First-principles data

| Formula | Space group | System | Theory | Surface energy γ [J/m^2] |
|---|---|---|---|---|
| monoclinic Cs2(O2)Br(010) slab | #12 | - | r²SCAN+rVV10 | 0.25 |
| Cd4Ge2O7(O3) | Imm2 | (110) surface | r²SCAN | 0.85 |
| Cu4Se5S | Pmmn | (021) surface | r²SCAN | 0.31 |
| monoclinic La2Cu2Al(100) slab | #15 | - | r²SCAN | 0.86 |
| tetragonal CuIn2AsTe2(116) slab | #119 | - | r²SCAN | 0.42 |
| rhombohedral Ca3SnTe4(0001) slab | #166 | - | r²SCAN | 0.28 |
| Y2S | P4/nmm | (001) surface | r²SCAN | 0.66 |
| monoclinic Sc6Zr2O(11-2) slab | #12 | - | r²SCAN | 1.30 |
| BaCuO2 | Cmcm | (010) surface | r²SCAN | 0.54 |
| monoclinic As2TeSe2(201) slab | #12 | - | r²SCAN+rVV10 | 0.21 |
| orthorhombic InGa2N3(110) slab | #36 | - | r²SCAN | 1.78 |
| Zr3SnO8 | P2 | (101) surface | r²SCAN | 2.02 |
| orthorhombic BaZn2O3(010) slab | #33 | - | r²SCAN | 0.85 |
| orthorhombic YBiTe(001) slab | #62 | - | r²SCAN+rVV10 | 0.65 |
| λ-PrBO3(210) slab | - | - | r²SCAN | 0.93 |
| monoclinic AgCdAlTe3(112) slab | #8 | - | r²SCAN | 0.30 |
| rhombohedral Bi8S3(01-15) slab | #166 | - | r²SCAN | 0.33 |
| Na2Ti3O7-type Li2Ti3O7(001) slab | - | - | r²SCAN | 0.67 |
| orthorhombic ZrTa3B4(111) slab | #25 | - | r²SCAN | 3.11 |
| MnSn2 | I4/mcm | (101) surface | r²SCAN | 0.71 |
| monoclinic CaPrSi3(11-1) slab | #11 | - | r²SCAN | 0.80 |
| hexagonal Ba3CrSe5(10-10) slab | #193 | - | r²SCAN | 0.43 |
| orthorhombic Ni3O(OH)4(100) slab | #62 | - | r²SCAN | 0.33 |
| orthorhombic Nb3B4(114) slab | #71 | - | r²SCAN | 2.99 |